Simulation summary

Task: estimate the DFT-PBEsol result for CrFeTe₂ (space group Pmmn) ((2,2) superlattice).
Answer: volume per atom 19.2 Å3/atom